Simulation summary

HSE06 hybrid DFT run on SiO2/4H-SiC (polar faces), C atom (bonded to 1 N at 1.62 Å and 4 Si at 1.84 to 1.88 Å; bonded to the added N; 1.7 Å into the 4H-SiC from the interface at the Si face (0001) of 4H-SiC) at a C dangling bond (backed by three Si, a C adatom over a second-layer C) with N in place of the C (charge +2; 0.1 Å into the 4H-SiC from the interface at the Si face (0001) of 4H-SiC) in a stack (remark: one small model of the interface) finished: ground-state intrinsic atomic orbital charge q_IAO of C = -0.90 e
DFT (PBEsol) run on GaAs(110) surface with each top-layer Ga capped by one OH and each top-layer As by one H, band of the bend of OH bonded to Ga (5 modes per cell) at the reacting site before the step O-H* + MoO2Cl2 → O-MoO2Cl* + HCl, 1.4 nm² cell finished: intensity-weighted average harmonic wavenumber = 842 cm-1
HSE06 at r²SCAN's lattice run on rocksalt MgO, Na_Mg-B_Mg complex, charge -1, Cs symmetry finished: average distance between the defect B atom and 2 neighboring O atoms = 1.516 angstrom, average distance between the defect Na atom and 5 neighboring O atoms = 2.182 angstrom
r²SCAN+rVV10 run on 4H-SiC(0001) with one H on each top Si atom, after adsorbing 6.1 HF per nm², removal of one surface atom as SiF4(g), 0.98 nm² cell (remark: not checked against measurements; a rebuilt layer, which a real surface needn't reach; an upper bound; on the hexagonally stacked one of this polytype's two terraces) finished: E_removal (easiest site found, any ligands from the surface) = 2.82 eV
HSE06 on r²SCAN geometries run on amorphous indium-zinc oxide (1:2 In:Zn), Zn atom (bonded to 4 O; 3.79 Å from the defect) at an O vacancy holding one H (charge +1; as H on metal; the missing O was bonded to 3 In and 2 Zn; nearest metals Zn at 1.9 Å, In at 2.1 Å, In at 2.5 Å, In at 2.7 Å and Zn at 2.7 Å) (remark: such values missed their lab check; a learned potential made the glass) finished: ⁶⁷Zn quadrupolar coupling constant C_Q = -17.9 MHz
r2SCAN meta-GGA run on a-In–Ga–Zn–O with cation ratio In:Ga:Zn = 1:4:1, Ga atom (bonded to 4 O; 3.21 Å from the defect) at an O vacancy (charge +2; the missing O was bonded to 1 Ga and 2 Zn; nearest metals Ga at 2.2 Å, Zn at 2.4 Å, Zn at 2.6 Å, Ga at 3.2 Å and Ga at 3.5 Å) (remark: not checked against measurements; a learned potential made the glass; includes a lasting rearrangement of the glass; without the cell's charged background, about 0.2 eV higher per unit of positive charge; with the core hole its sign may differ) finished: initial-state Ga 1s core-level binding energy shift relative to the Ga average in the defect-free film = 0.14 eV, Ga 1s BE shift (initial state only, same atom, defective minus pristine) = 0.13 eV
r²SCAN on r²SCAN+rVV10 geometries run on hydroxylated monoclinic ZrO2(-111) surface (4.5 bridging OH/nm²), Ti atom (in Cl3Ti; bonded to 3 Cl, and to 2 O of the surface) of the adsorbed product of the step O-H* + TiCl4 → O-TiCl3* + HCl, coverage 0.75 per nm² (remark: the product may have lower forms; less sure, as electrons probably drifted into a level that the hole pulls down) finished: QTAIM charge of Ti in the presence of the core hole, including the hole's charge = 1.87 e, change in adsorbate Bader electron population from the ground state to the core-hole state (overestimates electron transfer) = 0.64
HSE06 hybrid DFT run on monoclinic HfO2 (No. 14), S_O-La_Hf complex, in its lowest form at each charge (remark: not checked against measurements) finished: defect level E(+1/-1) − Ev, hydrostatic strain with ΔV/V₀ = -1.5% = 2.298 eV, defect level E(+1/-1) − Ev, hydrostatic strain with ΔV/V₀ = +1.5% = 2.351 eV, (+1/-1) charge transition level above the VBM at -2% biaxial strain in the (001) plane = 2.423 eV, (+1/-1) charge transition level above the VBM at +2% biaxial strain in the (001) plane = 2.288 eV, thermodynamic transition level ε(+1/-1) relative to the valence band maximum, uniaxial stress along [100] giving -1% strain = 2.310 eV, thermodynamic transition level ε(+1/-1) relative to the valence band maximum, uniaxial stress along [100] giving +1% strain = 2.331 eV
r²SCAN+rVV10 on rescaled PBEsol geometries run on cubic Co (No. 225), densely packed step exposing a triangular microfacet (step B) on the (111) facet, unreconstructed, one layer high, from the vicinal (221) surface with terraces 7.1 Å wide (remark: this method missed its lab check) finished: step formation energy E_step per unit cell along the step = 439 meV, formation energy per unit length of step edge = 177.4 meV/Å
RPBE//rev-vdW-DF2 run on atomic N adsorbed on Ir(111) precovered with 1.9 (MeCp) per nm², 1.61 nm² cell (remark: the same calculation in rev-vdW-DF2 missed its lab check on clean surfaces; the clean surface's cell may differ in width) finished: adsorption energy difference from the bare surface (positive if weaker) = 0.11 eV
PBEsol on rescaled r²SCAN geometries run on ruthenium metal (P6_3/mmc), Cu on one Ru site paired with Cl displaced from the center of a second, vacant Ru site, 96-atom host supercell (remark: the same calculation in r2SCAN missed its lab check on indium's pairs in Cu and Ag; may include binding to the vacancy beside Cl) finished: E_bind for the most energetically favourable geometry found (positive if bound) = 0.382 eV
r²SCAN+rVV10 run on rock-salt PbSe, Er atom occupying a Pb lattice site finished: Bader charge of the Er atom in charge state +1 = 1.89 e
HISS run on tetragonal SrTiO3, Vac_Ti center, net spin 0 μB at charge -2 and 1 μB at charge -3, in a metastable form at charge -2 (remark: one charge is never the lowest (negative U); depends on the cell's size; may include a distortion of the host itself; from an extrapolated curve; such values missed their lab check) finished: E_rel (q = -2, from the q = -3 geometry) = 3.81 eV, E_rel (q = -3, from the q = -2 geometry) = 4.57 eV
PBEsol on r²SCAN geometries run on interstitially incorporated Sn in amorphous TiN, relaxed from the largest voids, mean over sites (remark: the same calculation in r2SCAN missed its lab check; a learned potential made the glass; the glass settled further at some sites; an estimate, as the glass settled further at some sites; single hops understate the barrier to diffusion) finished: solution energy at the saddle point of the lowest-barrier hop, relative to bulk Sn = 4.10 eV
r²SCAN-D4//ωB97X-D3(BJ) run on pre-reaction complex of the gas-phase protolysis W(CH3O)3Cl2 + CH3OH → W(CH3O)4Cl + HCl, doublet (remark: not checked against measurements; strong spin-orbit coupling is left out) finished: enthalpy change from the free reactants at 298 K = -84.7 kJ mol⁻¹
RPBE run on a single Ni adatom at a B step (with a triangular microfacet) of Au(111) (remark: the adatom is metastable, as it's lower once it enters or rearranges the surface) finished: relative energy of the lower-edge step site (terrace = 0) = -0.557 eV
ωB97X-D3(BJ) run on precursor complex in the gas-phase ligand metathesis of SnH2Cl2 with BH3 giving SnH3Cl and BH2Cl, singlet finished: boron–chlorine distance for the bond that the reaction forms = 3.75 angstrom, B-Cl Mayer bond order (bond formed by the reaction) = 0.00
ωB97M-V//ωB97X-D3(BJ) run on the gas-phase protolysis YCl3 + CH3OH → Y(CH3O)Cl2 + HCl (remark: this method missed its lab check on transition metals' reaction enthalpies) finished: ΔHr(T = 298 K) = 28.7 kJ mol⁻¹, ΔGr at 1 bar and 100 °C = 29.2 kJ mol⁻¹, ΔGr at 1 bar and 200 °C = 29.7 kJ mol⁻¹, ΔGr at 1 bar and 300 °C = 30.1 kJ mol⁻¹, ΔGr at 1 bar and 400 °C = 30.4 kJ mol⁻¹
harmonic transition-state theory on r²SCAN+rVV10//rev-vdW-DF2 run on reaction MoBr* → Mo* + Br* on Mo/Si-terminated tetragonal MoSi2(110) (remark: the same calculation in rev-vdW-DF2 missed its lab check on barriers; the saddle has no imaginary mode on a rigid slab) finished: log10 k_fwd (s⁻¹) at 200 °C = 3.2, log10 k_fwd (s⁻¹) at 300 °C = 4.8, log10 k_fwd (s⁻¹) at 400 °C = 6.0, 300 °C reverse rate constant per site at unit coverages, log10(k/s⁻¹) = 11.3
r²SCAN+rVV10 run on magnesium-doped wurtzite ZnS (25% of cation sites), stress-free, one quasi-random Zn36Mg12S48 cell (remark: not checked against measurements) finished: c-axis longitudinal acoustic velocity with piezoelectric stiffening = 6.14 km s⁻¹
r2SCAN meta-GGA run on an O vacancy near the interface of HfO2 on Ge(001), 0.4 Å into the amorphous HfO2 from interface 1, the upper (001) face of Ge against HfO2, at a site bonded to 2 Ge + 1 Hf (remark: one site in one model; one charge is only metastable; includes a wider rearrangement of the stack; the same calculation in HSE06 missed its lab check) finished: (0/-1) charge transition level above the Ge VBM = 0.72 eV, (-1/-2) charge transition level above the Ge VBM = 0.29 eV
HSE06 ΔSCF on r²SCAN geometries run on a-In–Ga–Zn–O with cation ratio In:Ga:Zn = 1:3:6, Zn atom (with a share of the trapped electrons; neighbours O at 2.02, 2.02 and 2.08 Å; nearest metal Ga at 2.46 Å; 1.74 Å from the defect) at an O vacancy (charge 0; the missing O was bonded to 1 Ga and 3 Zn; nearest metals Ga at 1.4 Å, Zn at 1.7 Å, Zn at 1.8 Å, Zn at 2.5 Å and Zn at 3.5 Å) (remark: not checked against measurements; a learned potential made the glass) finished: Zn 2p chemical shift in binding energy, referenced to the average of all Zn sites in the defect-free film = 0.06 eV
RPBE//r²SCAN+rVV10 run on (001)-(2×1) surface of Si, clean away from the reaction site, reaction SiH2Cl* → SiH2* + Cl* (decomposition of an adsorbed fragment; the group's Cl moves to a surface Si atom that is three or more bonds from its site, and its Si atom bonds to a surface Si atom that is two bonds from its site) at the two atoms of one dimer (Ge-SiH2Cl and Ge-Cl), 2.36 nm² cell (remark: r2SCAN+rVV10 missed its lab check on barriers; a state with two lone dangling bonds may have a lower, spin-polarized form; the reference surface relaxed to a lower form) finished: reaction barrier = 0.70 eV, Ea,rev = 0.98 eV
rev-vdW-DF2 run on Si(100)-(2×1), with one OH and one H on each dimer, and every OH on the same side of the row, band of the Si-O stretch of OH bonded to Si (3 modes per cell) at the reacting site before the step O-H* + HfCl4 → O-HfCl3* + HCl, 1.2 nm² cell finished: average length of the bonds undergoing the stretching vibration = 1.685 angstrom
HSE06+D3(BJ)//r²SCAN+rVV10 run on a 4-atom Pd cluster on bare rutile TiO2(110), unreacted with the surface (remark: the same calculation in r2SCAN+rVV10 missed its lab check; depends on the slab's thickness) finished: energy change on going from the flat-lying to the heaped or upright form = -0.15 eV
RPBE on r²SCAN geometries run on Mg on Ti's site in amorphous Ti47N33O20, mean over sites (remark: not checked against measurements; a learned potential made the glass; some hops end in hardly any well; sites were chosen for an easy hop of the host's atom) finished: jump barrier into an adjacent titanium vacancy = 0.27 eV
optB88-vdW//rev-vdW-DF2 run on the reaction HCOOH* → HCOO* + H* on Rh(211) precovered with 1.7 hfac per nm², 1.78 nm² cell, hfac: hexafluoroacetylacetonate (remark: the same calculation in rev-vdW-DF2 missed its lab check on clean surfaces' barriers; the layer has a lower arrangement that the search missed; the search may have missed a lower arrangement of the layer; the clean surface's cell may differ in width) finished: difference in gas-referenced transition-state energy between the covered and clean surfaces (covered − clean) = 0.02 eV
r2SCAN meta-GGA run on interstitial H near the interface of Si3N4 on the polar faces of GaN, 5.0 Å into the amorphous Si3N4 from interface 1, the Ga face, (0001), of GaN against Si3N4, bonded to 1 N at charge +1, bonded to 1 Si at charge -1, Fermi level at the VBM of GaN, against H2 molecules (remark: one site in one model; its depth differs with its charge; not checked against measurements) finished: defect formation energy in charge state +1 = -2.02 eV
r²SCAN with HSE06 band edges run on tetragonal ZrSiO4 (No. 141), S_O center finished: zero-phonon line for electron capture in charge state +2 = 4.70 eV, relaxation energy E_rel (electron capture, initial charge +2) = 2.69 eV, mean phonon energy of the q → q − 1 electron-capture transition with q = +2 = 59 meV, Huang–Rhys factor (lower bound) for electron capture in the +2 charge state = 45.4, classical NMP barrier (e⁻ capture, initial charge state +2) = 0.37 eV, emission linewidth at 300 K for electron capture by the +2 charge state = 1.04 eV
ωB97M-V/SMD//B3LYP-D4 run on third transition state for cleavage of the Si–Ge bond in the SiGe cluster model Si(OH)3-Ge(GeH3)3 by HF2⁻ in aqueous solution, 3 further explicit waters, etchant at 1 mol/L, associative path; at this point: 3 H transfers finished: q_IAO(central Si) = 1.96 e, IAO charge on the leaving Ge = -0.26 e
r²SCAN+rVV10//rev-vdW-DF2 run on Al(CH3CH(CH2)CH3)2* + RuF5* → Al(CH3CH(CH2)CH3)2F* + RuF4* on the Al/Ru-terminated RuAl(110) surface (remark: the same calculation in rev-vdW-DF2 missed its lab check; a lower minimum lies just before the saddle; the slab's lower magnetic state isn't used) finished: activation barrier from reactants adsorbed at infinite separation = 0.36 eV
DFT (PBEsol) run on diffusive transport of chlorine along the Σ3[1-10](112) symmetric tilt GB in tungsten (bcc) (remark: the same calculation in r2SCAN missed its lab check) finished: activation energy for migration of the Cl–vacancy pair on W sites along [11-1] = 2.50 eV